DFT results

1. Ta4N5 (space group I4/m), V_N–B complex, lowest-energy N site, B coordinated to 5 Ta: RPBE on rescaled r2SCAN geometries (remark: not checked against measurements) interstitial B–vacancy binding energy without zero-point correction (positive = attractive) 3.52 eV, B–vacancy binding energy (relative to interstitial B, positive for attraction, with r2SCAN ZPE correction) 3.54 eV
2. Ta2AlC (space group P63/mmc), V_Al–B complex, B coordinated by 4 Al and 6 Ta: r2SCAN (remark: not checked against measurements; the lowest interstitial has a host atom off its site, which may take a high barrier to reach; in the undisturbed crystal it would dissolve less, bind to vacancies more strongly and perhaps move faster) interstitial B–vacancy binding energy without zero-point correction (positive = attractive) 1.23 eV, E_bind(B_i–vacancy) incl. ZPE (attraction positive) 1.32 eV
3. V2N (space group P-31m), B trapped at a vacancy of N, the lowest of the inequivalent N sites, B next to 6 V: RPBE on rescaled r2SCAN geometries (remark: not checked against measurements; the lowest interstitial has a host atom off its site, which may take a high barrier to reach; in the undisturbed crystal it would dissolve less, bind to vacancies more strongly and perhaps move faster) interstitial B–vacancy binding energy without zero-point correction (positive = attractive) 1.85 eV, B–vacancy binding energy (relative to interstitial B, positive for attraction, with r2SCAN ZPE correction) 1.85 eV